DFT results

Crystal	Space group	System	Theory	Remark	Result
amorphous In-Ga-Zn oxide (In:Ga:Zn = 2:1:2)	-	O atom (bonded to 2 In and 2 Zn; 3.11 Å from the defect) at interstitial H (charge -1; as a hydroxyl; nearest metals Zn at 2.4 Å, Zn at 2.4 Å, Zn at 2.6 Å, In at 2.9 Å and In at 3.0 Å)	r2SCAN	not checked against measurements; a learned potential made the glass; it may ionize in a larger cell; metals trap two of the electrons, and in HSE06 such forms are almost never as stable as charge +1; includes a lasting rearrangement of the glass; without the cell's charged background, about 0.2 eV higher per unit of positive charge; with the core hole its sign may differ	initial-state O 1s core-level shift (CLS) from the mean O binding energy in the defect-free film -0.03 eV; initial-state oxygen 1s core-electron binding energy minus that of the same atom without the defect -0.07 eV
α-quartz SiO$_{2}$	P3$_{2}$21	interstitial potassium atom, μ$_{tot}$(q = 0) = 1 μB, μ$_{tot}$(q = -1) = 0 μB, q = 0 in a metastable atomic configuration	HSE06	one charge is never the lowest (negative U); such energies were too low in their lab check	vertical luminescence energy for conduction-band electron capture, initial defect charge 0 0.51 eV; E$_{abs}$ for electron photoemission to the conduction band from q = -1 (vertical) 4.93 eV; vertical PL energy, valence band hole captured by the defect at q = -1 2.90 eV; vertical optical ionization energy, hole to the valence band, initial charge state 0 7.31 eV
gaseous Te(OH)(OEt)	-	name: ethoxo(hydroxo)tellurium	CCSD(T)//ωB97X-D3(BJ)	not checked against measurements	vertical ionisation energy (VIE) 8.35 eV; adiabatic ionisation energy 8.03 eV; EA (adiabatic) 1.05 eV; VDE of the anion 2.68 eV
bare GaAs(110) surface	-	reaction SiH4(g) → SiH3* + H* (dissociative adsorption; SiH3 goes to the As atom and H to the Ga atom) at two top atoms that surface each other across a trough (bare Ga and bare As), 1.35 nm² supercell	RPBE//r2SCAN+rVV10	r2SCAN+rVV10 missed its lab check on barriers	E$_{a}$ from the adsorbed state 0.85 eV; E$_{TS}$ relative to separated reactants 1.01 eV; barrier for the reverse reaction 0.63 eV; ΔE‡_overall, largest rise from any state to a subsequent one 1.01 eV
gas-phase reaction CH3CH(CH3)CHC(CH3)CH3 → Hdmpd + H2	-	Hdmpd: 2,4-dimethyl-1,3-pentadiene	RPBE//PBE0-D3(BJ)	not checked against measurements	Δ$_{r}$H(298 K) 94.2 kJ mol⁻¹
gas-phase dissociation Et2O → CH3CHOCH2CH3 + H	-	parent molecule: diethyl ether	r2SCAN-D4//ωB97X-D3(BJ)	not checked against measurements	dissociation energy at 0 K 3.77 eV
reaction Rh(acac)(CO)2(g) + 3 N2O(g) → Rh(s) + 7 CO(g) + 7/2 H2(g) + 3 N2(g)	-	acac: acetylacetonate	r2SCAN+rVV10//rev-vdW-DF2	this method missed its lab check, putting depositions too far uphill	electronic contribution to the reaction energy 1.83 eV; ΔG at 200 °C with each gas at 1 bar -5.94 eV; ΔG at 300 °C with each gas at 1 bar -7.30 eV; ΔG at 400 °C with each gas at 1 bar -8.67 eV
amorphous InGaZnO$_{4}$	-	Zn atom (bonded to 5 O; to 4 O without the defect; 2.61 Å from the defect) at an O vacancy holding two H (charge +2; as one H on metal and a hydroxyl; the missing O was bonded to 2 In, 1 Ga and 1 Zn; nearest metals Ga at 2.0 Å, In at 2.2 Å, Zn at 2.5 Å, In at 2.5 Å and Zn at 3.2 Å)	HSE06 on r2SCAN geometries	such values missed their lab check; a learned potential made the glass; the sign means little, as η is near 1	⁶⁷Zn quadrupolar coupling constant C_Q 14.0 MHz
Al$_{2}$O$_{3}$/cation-terminated In$_{0.5}$Ga$_{0.5}$As(001)	-	Al atom (bonded to 4 O at 1.71 to 1.77 Å; 6.1 Å into the amorphous Al2O3 from the interface) in a stack	r2SCAN ΔSCF on HSE06 geometries	atoms' shifts narrowly missed their lab check; one small model of the interface; the alloy is an ordered stand-in; the frozen core made Al's shifts 12% off in test molecules	Al 2p binding energy shift relative to the average inside the amorphous Al$_{2}$O$_{3}$ -0.51 eV
initially clean monoclinic ZrO$_{2}$($\bar{1}$11) with 5.3 × 10¹⁴ O atoms per cm² replaced, each by 2 Cl atoms	-	reaction O(surface) + Cl2(g) → 2 Cl(surface) + 1/2 O2(g), 1.33 nm² supercell	rev-vdW-DF2//r2SCAN+rVV10	not checked against measurements; a rebuilt layer, which a real surface needn't reach	average reaction energy from zero to this coverage -0.29 eV
NaPd3H2	Cmmm	r2SCAN structure, axes c < a < b	PBEsol	-	resistivity–mean free path product for transport along a, constant-λ approximation 22.9 ×10⁻¹⁶ Ω m²; ρ₀λ product along b (constant mean free path approximation) 16.2 ×10⁻¹⁶ Ω m²; ρ₀λ product along c (constant mean free path approximation) 10.1 ×10⁻¹⁶ Ω m²; ρ×λ figure of merit (constant mean free path, from the isotropic average of the conductivity tensor) 14.7 ×10⁻¹⁶ Ω m²
MgO	Fm-3m	N on O's site next to a vacancy of Mg, in its lowest form at each charge	HSE06	not checked against measurements	trap level E$_{t}$ − E$_{v}$ (-1/-2) 2.23 eV; pressure coefficient of the energy separation from the VBM up to the (-1/-2) level 14 meV/GPa; ∂(E$_{CBM}$ − ε(-1/-2))/∂P 50 meV/GPa
amorphous indium gallium zinc oxide with an atomic ratio of In:Ga:Zn = 1:1:2	-	Zn atom (neighbours O at 2.00, 2.06, 2.06, 2.12, 2.17 and 2.32 Å; nearest metal Zn at 2.95 Å; 3.95 Å from the defect) at interstitial H (charge 0; as H on metal; nearest metals Zn at 1.7 Å, In at 2.2 Å, Zn at 2.4 Å, Zn at 2.6 Å and Zn at 3.2 Å)	HSE06 on r2SCAN geometries	a learned potential made the glass; the structure isn't a minimum in HSE06; this form is never the stable one in HSE06	spin-up minus spin-down s-electron count in the atomic PAW sphere 0.000 electrons; atomic p spin population (PAW sphere) 0.001 electrons; n$_{d}$↑ − n$_{d}$↓ in the atom's PAW sphere 0.005 electrons
gaseous MgHEt	-	name: ethylhydridomagnesium	ωB97X-D3(BJ)	-	r(Mg-H) (center to ligand) 1.708 Å; r(Mg-C) (center to ligand) 2.093 Å; angle subtended at Mg by C and H 180 deg
an extra Zn atom in amorphous TaN	-	relaxed from the largest voids, mean over sites	r2SCAN	this method missed its lab check; a learned potential made the glass; the glass settled further at some sites; single hops understate the barrier to diffusion	single-hop diffusion barrier, easiest hop 1.39 eV; solution energy at the easiest hop's saddle against bulk Zn 2.70 eV
reaction Rh(Cp)* + H* → Rh* + CpH* on Si-terminated MnP-type RhSi(011) (axes b < a < c)	-	-	RPBE//rev-vdW-DF2	this method puts whole depositions too far uphill	reaction energy at infinite separation of the adsorbed species 1.24 eV
V_N near the Si$_{3}$N$_{4}$/Al$_{0.25}$Ga$_{0.75}$N interface on the polar faces of Al$_{0.25}$Ga$_{0.75}$N	-	3.7 Å into amorphous Si$_{3}$N$_{4}$ from interface 2 (N face, (000$\bar{1}$), of Al$_{0.25}$Ga$_{0.75}$N), site bonded to 3 Si, E$_{F}$ at the Al$_{0.25}$Ga$_{0.75}$N VBM, relative to N$_{2}$ molecules	HISS	one site in one model; includes a wider rearrangement of the stack; the defect moves or rebonds away from this site; not converged with the cell's size; not checked against measurements	E$_{form}$(q = +3) -4.77 eV
dissociative electron attachment to gas-phase MoClBr$_{2}$ yielding Br⁻ and MoClBr	-	-	ωB97M-V//ωB97X-D3(BJ)	not checked against measurements	reaction threshold energy from thermochemistry at 0 K -0.03 eV
diffusion of the interstitial H along the Σ5 (310)[001] symmetric tilt grain boundary in CsCl-type NiAl	-	-	PBEsol	not checked against measurements	[001] migration barrier 0.24 eV; [1$\bar{3}$0] migration barrier 1.07 eV; lowest activation energy for migration along the boundary minus that in the bulk -0.32 eV; migration barrier in the easiest direction minus the bulk's, plus the segregation energy -1.07 eV
α-Al$_{2}$O$_{3}$(0001) (hydroxylated, bridging OH: 15.3 nm⁻²)	-	band of the bend of OH bonded to two Al (mixed with the bend of OH bonded to two Al and Hf; the highest in wavenumber of 4 such; one mode per cell) at the reacting site after the step O-H* + Hf(MeCp)2Me(OMe) → O-Hf(MeCp)2(OMe)* + CH4, 1.4 nm² surface cell	PBEsol	not checked against measurements; the product may have lower forms	per-cell infrared absorption intensity for light polarized normal to the surface 1.8 km/mol
bare C54-TiSi2(001)	-	reaction Mo(CO)6 → Mo(CO)5* + CO* (with further changes of bonds), 1.57 nm² cell, gas at 10 Pa	transition-state theory on optB88-vdW//r2SCAN+rVV10	r2SCAN+rVV10 missed its lab check on sticking probabilities; other bonds change too; the slab has a lower form	base-10 logarithm of the reverse rate coefficient in s⁻¹ at 250 °C 7.3
a-GaZnO (Ga:Zn = 1:5)	-	O atom (bonded to 4 Zn; 3.51 Å from the defect) at interstitial H (charge -1; as a hydroxyl; nearest metals Zn at 2.4 Å, Zn at 2.4 Å, Zn at 2.4 Å, Ga at 2.9 Å and Zn at 2.9 Å)	HSE06 on r2SCAN geometries	such values missed their lab check; a learned potential made the glass; metals trap two of the electrons, and in HSE06 such forms are almost never as stable as charge +1	NQCC C_Q for ¹⁷O -0.92 MHz
monoclinic ZrO2(010) between TiN(001) electrodes with 5.5 more O per nm²	-	model's 50 Zr atoms bonded to seven O in the monoclinic ZrO2(010) in a stack	PBEsol on r2SCAN geometries	atoms' shifts narrowly missed their lab check; one small model of the interface; the shift's zero is unsure by a few tenths of an eV	mean Zr 3d binding energy shift in the initial-state approximation with respect to the average line position in monoclinic ZrO$_{2}$(010) at 3 to 5.5 Å from the metal 0.08 eV; min. initial-state Zr 3d BE shift vs. the mean line in m-ZrO$_{2}$(010) at 3–5.5 Å from the metal -0.14 eV; initial-state shift of the zirconium 3d binding energy (highest value, relative to the mean in monoclinic ZrO$_{2}$(010) at 3–5.5 Å from the metal) 0.55 eV
a-Si$_{2}$N$_{2}$O	-	reaction Si-O + H2O → Si-OH + H-O of one molecule with one Si-O bond, site selected for a low-energy activated complex, Si–O distance 1.63 Å, first shell of 3 O and 1 N for the attacked Si and 2 Si for the leaving O, Si–O–Si = 122°	PBE0-D3(BJ) on r2SCAN+rVV10 geometries	not checked against measurements; a learned potential made the glass	reactant complex energy with respect to the isolated molecule and the empty glass -0.58 eV